PBEsol predicts that O(N) in hexagonal tungsten mononitride (WN) (space group P63mc, no. 186) (1/18 substitution) has a density of states within about 0.4 eV of the Fermi energy of 0.626 states/eV per atom.
optB88-vdW predicts that a neutral Sn interstitial in SnCdTe2 (space group R-3m) (28-atom cell) has a density of states within about 0.4 eV of the Fermi energy of 0.200 states/eV per atom.
r2SCAN gives Al(Ge) in rhombohedral ordered NiGe0.25Si0.75 (space group R3, no. 146) (1/4 substitution) a density of states within about 0.4 eV of the Fermi energy of 0.336 states/eV per atom.
TPSS gives C(N) (next to 2 Ta and 4 V) in orthorhombic TaNbVN3 (space group Amm2, no. 38) (doped with 16.7% carbon) (remark: doubtful) a density of states within about 0.4 eV of the Fermi energy of 0.324 states/eV per atom.
r2SCAN gives trigonal Ta2Mo2SSe7 (space group P3m1, no. 156) a density of states within about 0.4 eV of the Fermi energy of 0.342 states/eV per atom.
optB88-vdW predicts that Ga(Ge) (next to 2 Ge and 6 Pt) in monoclinic ordered PtGe0.375Si0.625 (space group Pm, no. 6) (1/6 substitution) has a density of states within about 0.4 eV of the Fermi energy of 0.257 states/eV per atom.
PBEsol gives S(N) (site 2 of 4) in triclinic Zr8CN7 (space group P-1, no. 2) (1/14 substitution) a density of states within about 0.4 eV of the Fermi energy of 0.309 states/eV per atom.
PBE predicts that trigonal WV3S4Te4 (space group P3m1, no. 156) has a density of states within about 0.4 eV of the Fermi energy of 0.529 states/eV per atom, an electron spin polarization in an energy window around E_F of -27.65 % and a max. atomic spin moment m_s of 0.852 μ_B.
PBEsol gives v(Cu) (q = 0) (next to 5 Ag, 2 Co and 5 Cu) in monoclinic CoAg2Cu (space group Cm, no. 8) (cell size N_atoms = 24) a density of states within about 0.4 eV of the Fermi energy of 0.953 states/eV per atom, an electron spin polarization in an energy window around E_F of -67.11 %, a total spin magnetic moment of the cell of 10.2 μ_B and a max. atomic spin moment m_s of 1.742 μ_B.
PBEsol predicts that a neutral N interstitial in AlB2-type NbB2 (space group P6/mmm) (24-atom cell) has a density of states within about 0.4 eV of the Fermi energy of 0.310 states/eV per atom.
PBEsol gives tetragonal MoGeSi (space group I4mm, no. 107) a density of states within about 0.4 eV of the Fermi energy of 0.179 states/eV per atom.
PBE predicts that trigonal WMo2CrN4 (space group P3m1, no. 156) (remark: doubtful) has a density of states within about 0.4 eV of the Fermi energy of 0.547 states/eV per atom.